Computed values

Compound  Case  Method  Remark  Result
the gas-phase dissociative electron attachment e⁻ + Hf(MeCp)Me(OMe) → Hf(MeCp)Me + OCH3⁻  -  r²SCAN-D4//ωB97X-D3(BJ)  not checked against measurements  thermochemical threshold energy at 0 K 3.83 eV
non-crystalline Ga₂O₃  Ga atom (bonded to 4 O and 1 H; to 5 O without the defect; 1.78 Å from the defect) at an O vacancy holding two H (charge +2; as one H on metal and a hydroxyl; the missing O was bonded to 3 Ga; nearest metals Ga at 1.8 Å, Ga at 1.8 Å, Ga at 2.6 Å, Ga at 3.1 Å and Ga at 3.5 Å)  r²SCAN  such values missed their lab check; a learned potential made the glass  quadrupole coupling C_Q of ⁷¹Ga -11.8 MHz; field-gradient asymmetry η 0.08
magnesium- and tin-codoped wurtzite GaN, with 8.33% and 8.33% of cation sites occupied, respectively  0 GPa, Ga₄₀Mg₄Sn₄N₄₈ quasirandom supercell, single configuration, one polar domain  r²SCAN+rVV10  -  clamped-ion piezoelectric constant e33 -0.77 C/m²; internal-strain part of the piezoelectric constant e33 1.75 C/m²; clamped-ion elastic constant C33 432 GPa
c-silicon  Cr in an interstitial position (Crᵢ), RTA at 300 K, q = +1, S = 5/2, n_def = 1×10²⁰ cm⁻³, without phonon–carrier scattering  PBEsol (partly with r²SCAN force constants) + T-matrix and Boltzmann transport  the same calculation in r2SCAN missed its lab check on dopants that give free carriers; leaves out scattering by the defect's spin or reorientation  phonon frequency (below which 50% of the heat is carried) 1.5 THz; phonon mean free path (below which 50% of the heat is carried) 1600 nm
breakdown of SiHOH already adsorbed on tungsten (110) into OH* and SiH*  -  r²SCAN+rVV10//rev-vdW-DF2  the same calculation in rev-vdW-DF2 missed its lab check  activation barrier from the adsorbed reactant 0.83 eV
free-standing (111) slab of polar orthorhombic (Pca21) HfO₂ with 5 cation layers  polar axis along c, 3 H₂O adsorbed on each surface per 45 Å² cell  one-shot HSE06 on r²SCAN+rVV10 orbitals and geometries  the same calculation in r2SCAN+rVV10 missed its lab check; includes the effect of the field from its faces' net charge  energy change from the bare film (per H2O taken up, negative if favorable) -1.157 eV
ferroelectric Pca2_1 Hf₀.₅Zr₀.₅O₂(001) film sandwiched between Mo(110) electrodes under short-circuit conditions  8 cation layers thick, ordered alloy, bcc Mo strained to match the film, abrupt single-domain model, polarization referenced to cubic fluorite, 1/2 N added per outermost cation at the top interface  LDA on r²SCAN+rVV10 geometries  not checked against measurements  difference between the polarities in the two interfaces' mean electron barrier (polarized up minus down) 0.11 eV; energy difference between the polarities (polarized up minus down) -0.19 J/m²
non-crystalline In₂O₃  O atom (bonded to 4 In at 2.18 to 2.26 Å), undefected host, quenched structure no. 1  HSE06 on r²SCAN geometries  such values missed their lab check; a learned potential made the glass; the sign means little, as η is near 1  quadrupole coupling C_Q of ¹⁷O 1.90 MHz
(01-12) surface of InF₃  vacancy left by removing a top In atom (originally bonded to 6 F) and 3 F, A = 1.17 nm² per surface cell  r²SCAN+rVV10  not checked against measurements  change in energy once the other metal atoms can change sites -0.25 eV
ligand-exchange equilibrium [Sn(OH)₄(H₂O)₂] + H₄SiO₄ ⇌ [Sn(H₃SiO₄)(OH)₃(H₂O)₂] + H₂O in water  ligand, in any protonation state: silicate  ωB97M-V/SMD//B3LYP-D4 with 12 explicit outer waters plus a DLPNO-CCSD(T) correction found without them  not checked against measurements, and ωB97M-V/SMD's mean absolute error on binding constants is 1.8 log units  log10 of the equilibrium constant at 25 °C 0.8
gaseous SiHMe2Cl  name: chlorodimethylsilane  ωB97M-V without VV10//ωB97X-D3(BJ)  not checked against measurements  mean static electronic polarizability 9.82 Å³
the gas-phase reaction PMe2(NiPr2) → PMe2 + NiPr2  -  PBE0-D3(BJ)  -  P-N distance to the leaving ligand in the reactant 1.692 Å; total Wiberg-Mayer bond order to the leaving ligand 0.94; relaxed force constant of the bond that breaks 413 N/m; Bader charge on the leaving ligand in the reactant -0.71 e; electronic dissociation energy to unrelaxed fragments 305 kJ/mol
gaseous HfBr  name: hafnium monobromide  ωB97X-D3(BJ)  -  Hirshfeld charge on the Hf atom 0.18 e; Hirshfeld charge on the Br atom -0.18 e; Hirshfeld spin population on the Hf atom 1.00; Hirshfeld spin population on the Br atom 0.00
low-density a-InGaZnO₄ (ρ = 5.24 g/cm³)  Ga atom (bonded to 4 O; 3.80 Å from the defect) at interstitial H (charge -1; as H on metal; nearest metals Zn at 1.7 Å, Zn at 1.8 Å, In at 3.1 Å, In at 3.4 Å and Zn at 3.7 Å)  r²SCAN  such values missed their lab check; a learned potential made the glass; the structure isn't a minimum in HSE06; usually not the lowest form at this charge; includes a lasting rearrangement of the glass  quadrupole coupling C_Q of ⁷¹Ga -12.6 MHz; field-gradient asymmetry η 0.41
N-doped amorphous Ga-Zn-O (one N_O, Ga:Zn = 1:2)  charge 0, with N bonded to Zn at 1.89 Å, Zn at 1.90 Å, Zn at 1.91 Å, Zn at 2.30 Å  r²SCAN  a learned potential made the glass  Bader charge of that N -1.19 e
gas-phase dissociative electron attachment e⁻ + GaMe(NHtBu) → GaMe + NHtBu⁻  -  B2GP-PLYP-D3(BJ)//ωB97X-D3(BJ)  not checked against measurements  thermochemical threshold energy at 0 K 1.22 eV
BH₃/Ni(111)  -  detailed balance with unit sticking on RPBE//rev-vdW-DF2  the same calculation in rev-vdW-DF2 missed its lab check on binding energies  log10 of the desorption rate constant in s⁻¹ (200 °C) -0.7; log10 of the desorption rate constant in s⁻¹ (300 °C) 2.3; log10 of the desorption rate constant in s⁻¹ (400 °C) 4.4
the gas-phase dissociative ionization e⁻ + Ta(OEt) → Ta + OEt⁺ (rearranged) + 2 e⁻  -  r²SCAN-D4//ωB97X-D3(BJ)  not checked against measurements; includes a large, rough spin-orbit shift; an atom's spin-orbit lowering may be too small  thermochemical threshold energy at 0 K 10.73 eV
amorphous 5:1:6 indium-gallium-zinc oxide  O atom (bonded to 1 In and 3 Zn; 2.97 Å from the defect) at an O vacancy (charge 0; the missing O was bonded to 1 In, 1 Ga and 2 Zn; nearest metals Ga at 1.5 Å, In at 2.0 Å, Zn at 2.1 Å, Zn at 2.8 Å and Zn at 2.9 Å)  r²SCAN  not checked against measurements; a learned potential made the glass; with the core hole its sign may differ  initial-state O 1s binding-energy shift (relative to its element's mean in the defect-free film) -0.39 eV; initial-state O 1s binding-energy shift (relative to the same atom without the defect) -0.36 eV
amorphous 1:3:6 indium-gallium-zinc oxide  Zn atom (neighbours O at 1.94, 1.98, 2.09, 2.18 and 2.27 Å; nearest metal Ga at 2.94 Å; 7.83 Å from the defect) at an O vacancy holding one H (charge 0; as H on metal; the missing O was bonded to 1 Ga and 3 Zn; nearest metals Ga at 1.8 Å, Zn at 1.9 Å, Zn at 2.2 Å, Zn at 2.7 Å and Zn at 3.3 Å)  HSE06 on r²SCAN geometries  a learned potential made the glass; this form is never the stable one in HSE06  net s spin on the atom (in its PAW sphere) 0.002 electrons; net p spin on the atom (in its PAW sphere) 0.001 electrons; net d spin on the atom (in its PAW sphere) 0.000 electrons
gas-phase reaction SiCl3(CH2CH2CH3) + Si(NH2)(OSiH3)3 → SiCl2(NH2)(CH2CH2CH3) + SiCl(OSiH3)3  second reactant: a molecular model of an amino group on oxide; surface modeled: silicon oxynitride  PW6B95-D3(BJ)//ωB97X-D3(BJ)  not checked against measurements  transition-state enthalpy at 298 K (relative to the separated reactants, singlet path, step 2 of 2) 35.7 kJ/mol
the gas-phase dissociative ionization e⁻ + Zr(NCO)(OMe)3 → Zr(NCO)(OMe)2 + OCH3⁺ (rearranged) + 2 e⁻  -  r²SCAN-D4//ωB97X-D3(BJ)  not checked against measurements  thermochemical threshold energy at 0 K 12.13 eV
tetragonal zirconium oxide  substitutional Sc impurity at the Zr site (Sc_Zr)  DD-RSH-CAM  less sure for a partly filled d or f shell; this method missed its lab check  transition level above valence band (+1/-1) 2.16 eV; transition level below conduction band (+1/-1) 4.50 eV
gaseous SnMe2(NH2)⁻  singlet, anion of: amidodimethyltin  ωB97X-D3(BJ)  -  zero-point energy 2.565 eV